{"formula": "BaEu4Na", "sg": "P4/mmm, No. 123", "xc": "DFT-PBEsol", "c13 [GPa]": 10.70, "c33 [GPa]": 16.37, "c44 [GPa]": 14.23, "largest single-site spin moment (m_max) [μB]": 7.395, "ν_H": 0.238, "polycrystalline longitudinal sound velocity [km/s]": 2.147}
{"formula": "HfZrSi2", "sg": "Amm2, No. 38", "case": "at the lattice parameters of HfZrGa2", "xc": "DFT (LDA)", "electronic density of states near the Fermi level (within about 0.2 eV) [states/eV per atom]": 0.274, "⟨v_F⟩ [10⁵ m/s]": 4.520}
{"formula": "Mg4ZnO5", "sg": "Immm, No. 71", "case": "biaxially strained by -3% in the (010) plane", "xc": "DFT-PBEsol", "lowest optical phonon frequency at Γ (imaginary shown as negative) [cm^-1]": 163.8, "isotropic average of the lattice thermal conductivity tensor at 300 K [W/m·K]": 21.23, "orientation-averaged phonon thermal conductivity at 300 K for isotopically pure material [W/m·K]": 22.09}
{"formula": "WCu5", "sg": "P-62m", "xc": "DFT-r2SCAN", "300 K lattice-scattering resistivity in the basal plane [uOhm cm]": 23.78, "phonon contribution to the c-axis resistivity at 300 K [uOhm cm]": 31.20, "λ": 0.196, "electronic mean free path at T = 300 K [nm]": 8.695}
{"formula": "Lu4NO3", "sg": "Pm-3m, No. 221", "xc": "DFT-HSE06", "mean atomic volume [Å³ per atom]": 13}
{"formula": "Sn5C3", "sg": "R3m", "xc": "mBEEF", "electronic density of states near the Fermi level (within about 0.2 eV) [states/eV per atom]": 0.200}
{"formula": "Ba2Zn2SiPb", "sg": "P-6m2, No. 187", "xc": "DFT-r2SCAN", "electronic density of states near the Fermi level (within about 0.2 eV) [states/eV per atom]": 0.279}
{"formula": "BaPdPt2O6", "sg": "Cmmm, No. 65", "case": "at the lattice parameters of SrPdPt2O6", "xc": "DFT-r2SCAN", "remark": "without LO-TO splitting", "highest Γ-point phonon frequency [cm^-1]": 746}
{"formula": "Zr3Ru6SnGe2", "sg": "Immm", "xc": "PET-OMat-S (machine-learned potential)", "mean atomic volume [Å³ per atom]": 16}
{"formula": "MgGa2GeN4", "sg": "Pm", "xc": "mBEEF", "mean atomic volume [Å³ per atom]": 12}
{"formula": "In5GaP5As", "sg": "P3m1, No. 156", "case": "ε_biax = +2% in the (11-20) plane, all other strains zero", "xc": "DFT-HSE06", "calculated smallest direct gap [eV]": 0.662}
{"formula": "NbSiAs", "sg": "P4/nmm, No. 129", "case": "at the lattice parameters of NbSiSb", "xc": "PBEsol+SOC", "electronic density of states near the Fermi level (within about 0.2 eV) [states/eV per atom]": 0.263}
{"formula": "Li2ZnThTe4", "sg": "P2/m", "xc": "CAM-B3LYP", "remark": "without LO-TO splitting", "highest Γ-point phonon frequency [cm^-1]": 282}
{"formula": "Dy4Ni4BiSb3", "sg": "P-43m", "xc": "DFT-r2SCAN", "net magnetization [μB per atom]": 1.6}
{"formula": "MgHg3O4", "sg": "Cmmm", "xc": "PET-OMat-S (machine-learned potential)", "mean atomic volume [Å³ per atom]": 14}
{"formula": "HfTiBS", "sg": "R3m, No. 160", "xc": "vdW-DF3-opt1", "calculated energy band gap [eV]": 0.0}